Compound	Symmetry	Functional	Result
Bi1 Te1 Y1	P4/nmm	optB86b-vdW	mass per unit volume 7.99 g/cc; signed distance to the hull of all other phases (positive above) -34 meV per atom; N(E$_F$) 0.19 per eV per atom
CaPbHgO4	P2/m	hybrid DFT (HSE06)	theoretical minimum vertical gap between the valence and conduction bands 1.69 eV; bandgap calculated with spin–orbit coupling (SOC) 1.38 eV
Sb12B2O21	P1	DFT (r2SCAN)	mass per unit volume 5.01 g/cc; signed distance to the hull of all other phases (positive above) 35 meV per atom; energy of cohesion 4.47 eV per atom
Au2 Pb1 Th1	Fm-3m	linear response in PBEsol	λ$_e$-ph 0.41